| Compound | Case | Theory | Remark | Log10 of the forward rate constant in s⁻¹ (200 °C) | Log10 of the forward rate constant in s⁻¹ (300 °C) | Log10 of the forward rate constant in s⁻¹ (400 °C) |
|---|---|---|---|---|---|---|
| elementary step Si$_3$H$_8$* → SiH$_3$SiH$_2$SiH$_2$* + H* on the Si termination of tetragonal MoSi$_2$(112) at 5.6 nm⁻² I precoverage | lateral cell area: 1.24 nm² | harmonic transition-state theory on r2SCAN+rVV10//rev-vdW-DF2 | the same calculation in rev-vdW-DF2 missed its lab check on clean surfaces' barriers; the surface itself rearranges; the barrier may be far too high, as the path may not begin at the reactant's lowest pose; the layer rearranges into a higher form than its reference, and a lower one may exist; the search may have missed a lower arrangement of the layer | 0.8 | 2.8 | 4.2 |